## Cs3AuI2 [P-3m1]
r2SCAN+rVV10 results
decomposition energy (negative if stable): 20 meV/atom

## ScInTe3 [Pnma]
r2SCAN meta-GGA results
decomposition energy (negative if stable): -1 meV/atom

## PbLu5Y6O18 [Pm]
r2SCAN meta-GGA results
decomposition energy (negative if stable): 77 meV/atom

## Sc4Ti9C11 [C2/m]
r2SCAN meta-GGA results
decomposition energy (negative if stable): 21 meV/atom
cohesive energy per atom: 6.78 eV per atom
density of states at the Fermi level: 0.23 per eV per atom

## Ca5V3O13 [P-3]
r2SCAN+U results
decomposition energy (negative if stable): -11 meV/atom

## HgTiO3 [P-1]
r2SCAN meta-GGA results
remark: with spin-orbit coupling
decomposition energy (negative if stable): 51 meV/atom

## GdAlTiO5 [Pbam]
r2SCAN+U results
decomposition energy (negative if stable): -18 meV/atom

## Ti4Au2SiC2 [P63/mmc]
r2SCAN meta-GGA results
decomposition energy (negative if stable): 38 meV/atom
density of states at the Fermi level: 0.41 per eV per atom

## B3AsO6 [P212121]
r2SCAN meta-GGA results
decomposition energy (negative if stable): 20 meV/atom

## Cs10Si4Te2Se [Cm]
r2SCAN+rVV10 results
decomposition energy (negative if stable): 39 meV/atom

## Li3CuMgBeAl4Se2S8 [P1]
r2SCAN meta-GGA results
decomposition energy (negative if stable): 33 meV/atom

## Sn7Nb12O44 [P-1]
r2SCAN meta-GGA results
decomposition energy (negative if stable): 27 meV/atom

## Cs2PtTe2 [C2/m]
r2SCAN+rVV10 results
decomposition energy (negative if stable): -50 meV/atom

## TlLaMo2O8 [I-4]
r2SCAN meta-GGA results
decomposition energy (negative if stable): 23 meV/atom

## BeInAl2AsSe4 [P1]
r2SCAN+rVV10 results
decomposition energy (negative if stable): 31 meV/atom

## Na2Hf3N4 [R-3m]
r2SCAN meta-GGA results
remark: with spin-orbit coupling
decomposition energy (negative if stable): 51 meV/atom